bare Cu(111), CF3COOH adsorbed, 0.88 nm² cell
functional: r2SCAN+rVV10
shortest O–Cu distance between the molecule and the surface (O in the molecule, Cu in the surface): 2.14 angstrom
maximum relative elongation of the molecule's O–H bonds on adsorption: 3 %
total Bader charge of the adsorbed molecule: -0.07 e